Computed values

one-shot HSE06 on r2SCAN+rVV10 orbitals and geometries predicts that a free-standing ZrO$_2$ slab (parent phase: polar orthorhombic Pca21, orientation: (101), cation layers: 12) (3 adsorbed H$_2$O per face in a 37 Å² cell, negative face given 1 H⁺ taken from the positive face, polar direction c) (remark: not checked against measurements; sensitive to the arrangement of H; the k-mesh can miss a band edge) has an ionization energy at the positive polar face of 6.27 eV, an ionisation energy I of the surface with negative bound charge of 6.13 eV, an EA of the positively polarized surface of 0.89 eV, a depth of the conduction band minimum below the vacuum level of the negative polar face of 0.75 eV and a calculated E$_g$ (counting any surface states) of 5.38 eV.
one-shot HSE06 on r2SCAN+rVV10 orbitals and geometries gives a free-standing (110) film of 8 cation layers cut from polar orthorhombic (Pca21) HfO2 (polar axis c, with 2 H2O taken up on each face per 36 Å² cell) (remark: this method missed its lab check; sensitive to the arrangement of H; the k-mesh can miss a band edge) an average bulk-referenced IP of the two surfaces of 7.52 eV.
HSE06 on r2SCAN+rVV10 geometries gives a free-standing Hf$_{0.5}$Zr$_{0.5}$O$_2$ slab (parent phase: polar orthorhombic Pca21, orientation: (011), cation layers: 8) (polarization along the c axis, alternating Hf/Zr layers, NH$_2$⁻ added to the positive side and H⁺ to the negative side, 1 of each per 37 Å² surface cell) (remark: not checked against measurements; sensitive to the arrangement of H; the k-mesh can miss a band edge) an ionization energy at the positive polar face of 6.46 eV, an ionisation energy I of the surface with negative bound charge of 5.37 eV, an EA of the positively polarized surface of 2.51 eV, a depth of the conduction band minimum below the vacuum level of the negative polar face of 1.42 eV and a calculated E$_g$ (counting any surface states) of 3.95 eV.
HSE06 on r2SCAN+rVV10 geometries predicts that a freestanding (10$\bar{1}$0)-oriented film of wurtzite AlN (P63mc, 2 cation layers thick) (clean surface) (remark: this method missed its lab check; it may have no barrier to the lower form; only metastable; the k-mesh can miss a band edge) has an average bulk-referenced IP of the two surfaces of 6.69 eV.
one-shot HSE06 on r2SCAN+rVV10 orbitals and geometries gives a free-standing α-Ga$_2$O$_3$(11$\bar{2}$0) slab (corundum, R$\bar{3}$c) with 2 cation layers (orientation given in the axes of a 5.0 × 5.0 × 13.4 Å cell, both faces clean) (remark: this method missed its lab check; it may have no barrier to the lower form; only metastable; the k-mesh can miss a band edge) an average bulk-referenced IP of the two surfaces of 9.09 eV.
r2SCAN+rVV10 predicts that an unsupported (101) nanosheet comprising 6 cationic layers of t-HfO$_2$ (P42/nmc) (indexed on a 3.6 × 3.6 × 5.2 Å cell, 1×2 cell, bare, doped with 2 La for Hf and 1 O vacancy per 89 Å² cell, dopants in the second cation layer) (remark: not checked against measurements; the doped film is only metastable; the k-mesh can miss a band edge) has an ionization energy of the surface near the dopants of 7.05 eV, a far-side ionization potential (IP) of 7.15 eV, an electron affinity χ on the dopant side of 2.49 eV, a far-side electron affinity of 2.59 eV and a calculated E$_g$ (counting any surface states) of 4.56 eV.
r2SCAN+rVV10 gives a free-standing (001) film of 10 cation layers cut from rutile (P42/mnm) TiO2 (2×2 cell, with 4 H2O taken up on each face per 84 Å² cell) (remark: the same calculation in HSE06 missed its lab check; sensitive to the arrangement of H; the k-mesh can miss a band edge) an average bulk-referenced IP of the two surfaces of 6.59 eV.
one-shot HSE06 on r2SCAN+rVV10 orbitals and geometries predicts that a free-standing (01-11) film of 4 cation layers cut from hexagonal (P-3m1) La2O3 (orientation given in the axes of a 3.9 × 3.9 × 6.1 Å cell, both faces clean) (remark: not checked against measurements; the k-mesh can miss a band edge) has an ionisation energy I (mean of top and bottom faces) of 5.76 eV, a mean of the top- and bottom-surface EAs of 1.03 eV and a calculated E$_g$ (counting any surface states) of 4.72 eV.